Computed values

[DFT-LDA] AlGa6As6Sb (R3m), neutral Va(Ga) defect (site 6 of 6), 42-atom cell, from the pure elements (remark: doubtful: it includes the strain energy of another functional's geometry): E_f = 2.3 eV
[HSE06 hybrid DFT] ZnNi4, (110)-oriented slab, about 12 Å thick ({210} on the underlying cubic axes) (remark: doubtful): E_vac − EF = 4.2 eV
[DFT (PBEsol)] AlCoFe4 (P4/mmm), (101) slab, 10.7 Å film: magnetic moment = 1.8 Bohr magnetons per atom
[HSE12] SnRh2 (Pnma): calculated bandgap energy = 0.0 eV
[r2SCAN meta-GGA] Sn3CuAu (P-1), (100) slab, 7.7 Å film: E_vac − EF = 4.2 eV
[HSE06 hybrid DFT] Mo3S2Se4, As(S) defect (site 2 of 2) in a sheet, 25% As: calculated maximum gap around the Fermi energy = 1.696 eV, calculated HOMO-LUMO gap = 0.000 eV
[r2SCAN meta-GGA] NiIr2Zr (P4/mmm): density of electronic states g(E) within roughly 0.4 eV on either side of the Fermi level = 0.740 states/eV per atom
[rSCAN] VTaMgO6 (Cm): E_f = -2.9 eV atom⁻¹
[HSE06 hybrid DFT] Ti2ZrO6 (C2), neutral Va(O) defect (site 3 of 3), 36-atom cell: calculated maximum gap around the Fermi energy = 3.269 eV, calculated HOMO-LUMO gap = 2.142 eV
[DFT-LDA] HfCa5SrO8 (Immm) (remark: doubtful: it includes the strain energy of another functional's geometry): formation energy referenced to the Fm-3m phases of Sr6HfO8 and Ca6HfO8 = 14.91 meV atom⁻¹
[MS-PBEl] RbLiCdTe2 (I-4m2): calculated bandgap energy = 1.8 eV
[HSE06 hybrid DFT] W5As4 (I4/m), (110) slab, 20.3 Å film: density of electronic states g(E) within roughly 0.2 eV on either side of the Fermi level = 0.313 states/eV per atom